First-principles data

With r2SCAN meta-GGA, we obtain for P substituting for Ni at the Σ5 (210)[001] symmetric tilt grain boundary in CsCl-type NiAl (one solute atom per 0.73 nm²) (remark: not checked against measurements) a segregation energy from a substitutional site in bulk NiAl (negative if bound) (most stable site) of -1.49 eV.